formula	system	method	remark	thermochemical reaction threshold ΔE(0 K) [eV]
the gas-phase dissociative ionization e⁻ + SnF4(NMe3) → SnF3(NMe3) + F⁺ + 2 e⁻	-	r2SCAN-D4//ωB97X-D3(BJ)	not checked against measurements	22.30
the gas-phase ion-pair formation e⁻ + InFBr → InBr⁺ + F⁻ + e⁻	-	B2GP-PLYP-D3(BJ)//ωB97X-D3(BJ)	not checked against measurements	8.54
gas-phase ion-pair dissociation e⁻ + CF3SH → CF3S⁺ (rearranged) + H⁻ + e⁻	parent molecule: trifluoromethanethiol	PBE0-D3(BJ)//ωB97X-D3(BJ)	not checked against measurements	12.52
dissociation of an isolated PCl4 molecule into PCl3 and Cl⁻ upon capture of a free electron	-	B2GP-PLYP-D3(BJ)//ωB97X-D3(BJ)	not checked against measurements	-2.59
the gas-phase dissociative ionization e⁻ + ScCl2Br → ScClBr⁺ + Cl + 2 e⁻	-	PBE0-D3(BJ)//ωB97X-D3(BJ)	not checked against measurements	12.16
gas-phase dissociative electron attachment e⁻ + TaCl4(dmae) → TaCl4⁻ + dmae	dmae: 2-dimethylaminoethoxo	r2SCAN-D4//ωB97X-D3(BJ)	not checked against measurements; the double hybrid and the other functionals disagree; a ground state's spin is unsure	2.94
CF⁻ production from C2F2 by gas-phase dissociative attachment (neutral fragment CF)	parent molecule: difluoroacetylene	PBE0-D3(BJ)//ωB97X-D3(BJ)	not checked against measurements	4.50
gas-phase ion-pair formation e⁻ + MgCp(SMe) → Mg(SMe)⁺ + Cp⁻ + e⁻	-	B2GP-PLYP-D3(BJ)//ωB97X-D3(BJ)	not checked against measurements	8.77
electron-induced heterolytic cleavage MoF4Cl → MoF3Cl⁺ + F⁻ in the gas phase	-	ωB97M-V//ωB97X-D3(BJ)	not checked against measurements	9.87
gas-phase dissociative electron attachment e⁻ + ZrCpF → ZrCp + F⁻	-	r2SCAN-D4//ωB97X-D3(BJ)	not checked against measurements; a ground state's spin is unsure	3.58
dissociation of an isolated BCl3(PH3) molecule into BCl2(PH3) and Cl⁻ upon capture of a free electron	-	r2SCAN-D4//ωB97X-D3(BJ)	not checked against measurements	0.68
gas-phase dissociative ionization e⁻ + CrMe2 → CrMe⁺ + CH3 + 2 e⁻	-	PBE0-D3(BJ)//ωB97X-D3(BJ)	not checked against measurements	9.30